Compound & Space group & Theory & Remark & Energy of formation [eV per atom] \\
\hline
ordered Cs0.5Rb0.5VP2 & F-43m, no. 216 & r²SCAN & - & -0.44 \\
ZrMoC2 & P6_3/mmc, no. 194 & SG4 & - & -0.60 \\
La4RuAu & Cmmm & mBEEF & doubtful: it includes the strain energy of another functional's geometry & -0.45 \\
NaGaSe2 & I-42d & MS2 & doubtful: it includes the strain energy of another functional's geometry & -0.91 \\
Zr7In & Fm-3m, no. 225 & MS-B86bl & - & -0.09 \\
Lu2TeS & R3m & GGA-PBEsol & - & -1.61 \\
Sr2TiSnO6 & I4/m & LAK & doubtful: it includes the strain energy of another functional's geometry & -3.02 \\
ordered Ba0.75Ca0.25PAs & Cm, no. 8 & r²SCAN & doubtful: it relaxed to a cell whose proportions differ from the given one's by over 8% & -0.86 \\
Ni3In2Bi & P6/mmm, no. 191 & SevenNet-0 (machine-learned potential) & - & -0.12 \\
Cd2PbS2Te & I-4m2, no. 119 & RPA@r2SCAN & - & -0.55 \\
PbZn4Se5 & Imm2 & GGA-PBEsol & - & -0.55 \\
LaRuC2 & Cmcm, no. 63 & SCAN & doubtful: it includes the strain energy of another functional's geometry & -0.29 \\